RbAu3Si in No. 146, neutral gold vacancy defect (v(Au)), 35-atom cell, from the pure elements / r2SCAN meta-GGA / energy of formation 0.29 eV
ordered Hf0.5Zr0.5Mo2O8 in No. 5 / DFT (PBEsol) (remark: doubtful) / directional harmonic mean hole mass ⟨1/m_h*⟩⁻¹ 2.082 m0
Cs4TlCl5 in No. 79, (1 1 0) surface, 15.1 Å film / HSE06 hybrid DFT / surface formation energy 0.15 J/m^2
NiCu4 in No. 139 / vdW-DF2 / density of states within about 0.2 eV of the Fermi energy 0.471 states/eV per atom